[TASK] an O vacancy near the interface of amorphous La2O3 on amorphous SiO2, 1.5 Å into the amorphous SiO2 from interface 2, at a site bonded to 1 La + 2 Si (remark: one site in one model; includes a wider rearrangement of the stack; not converged with the cell's size; the same calculation in HSE06 missed its lab check): +2/+1 trap level above the valence band edge of amorphous La₂O₃ = 1.98 eV, +1/0 trap level above the valence band edge of amorphous La₂O₃ = 2.32 eV
[DFT-r2SCAN] near-interface oxygen vacancy in a-La₂O₃/a-HfO₂, 5.4 Å into the amorphous HfO2 from interface 1, at a site bonded to 3 Hf (remark: one site in one model; the glass itself may hold the carrier; the same calculation in HSE06 missed its lab check): 0/-2 trap level above the valence band edge of amorphous La₂O₃ = 3.44 eV